First-principles data

Crystal; Symmetry; Case; Theory; Remark; Result
Cd3Y4Fe2; P2/m, No. 10; FM ordering; DFT (PBEsol); -; "density of states within about 0.4 eV of the Fermi energy 0.897 states/eV per atom; spin polarisation near the Fermi level -20.46 %; max. atomic spin moment ms 1.492 Bohr magnetons"
La2TaNbO8; C2, No. 5; (100) biaxial strain, ε = +1.6%; SevenNet-l3i5 (machine-learned potential); -; "E(ε) − E(0) 2.508 meV/atom; average of the two in-plane principal stresses (tension taken as positive) 1.394 GPa"
MgTaIr2; P4/mmm, No. 123; -; HISS+SOC; -; cell volume per atom 15.5 A^3/atom
La2TiZnAs2O2; P-4m2, No. 115; -; SevenNet-l3i5 (machine-learned potential); -; "Voigt–Reuss–Hill shear modulus 29.73 GPa; polycrystalline Young's modulus (Hill) 77.55 GPa; stiffness matrix element C11 118.6 GPa; stiffness matrix element C12 52.01 GPa; stiffness matrix element C13 45.13 GPa; stiffness matrix element C33 84.03 GPa"
La2Au3Al4Ge; P-4m2, No. 115; -; DFT (PBEsol); -; density of states within about 0.2 eV of the Fermi energy 0.385 states/eV per atom
ZrMoCN; R3m; at 12 GPa; DFT (r2SCAN); -; cell volume per atom 10.9 A^3/atom
Ba3SrMg4; P4/mmm; +3% uniaxial strain along [001]; DFT (LDA); -; cell volume per atom 36.4 A^3/atom
CaPdAs; P-6m2, No. 187; -; DFT (PBEsol); -; bulk modulus K 72 GPa
K2TeI6; R-3; -; PET-MAD-S 1.6+D3(BJ) (machine-learned potential); -; lowest optical phonon frequency at Γ (imaginary shown as negative) 22.72 cm⁻¹
AlB7N8; Imm2; -; vdW-DF-cx; doubtful: it includes the strain energy of another functional's geometry; ΔHf -1.20 eV per atom
CeBiTe; P4/nmm, No. 129; -; DFT (PBEsol); -; ΔHf -1.02 eV per atom
CdGeI4; C2/m, No. 12; under 2 GPa pressure; r²SCAN+rVV10; -; cell volume per atom 33.0 A^3/atom
HgZn2Cd2STe4; P1, No. 1; -; LAK; -; calculated minimum direct band gap 1.092 eV
CoNiAgCu; Pmm2, No. 25; uniaxial strain ∥ [001]: -1%; DFT (LDA); -; "density of states within about 0.2 eV of the Fermi energy 1.153 states/eV per atom; ⟨vF⟩ 2.373 10⁵ m/s; spin polarisation near the Fermi level -64.44 %; max. atomic spin moment ms 1.549 Bohr magnetons; magnetocrystalline anisotropy energy (MAE, easy axis positive) 0.071 meV/atom; MCA energy density (+ easy axis, − easy plane) 0.968 MJ/m³"
In2Cu2BiSb; P-4m2; -; PET-MAD-S 1.6 (machine-learned potential); -; "stiffness matrix element C11 78.19 GPa; stiffness matrix element C12 76.24 GPa; stiffness matrix element C13 51.82 GPa; stiffness matrix element C33 101.4 GPa; stiffness matrix element C44 -1.75 GPa"
MnCo2Ga3; P4/mmm, No. 123; -; DFT (r2SCAN); -; net magnetic moment μ 0.44 μ_B/atom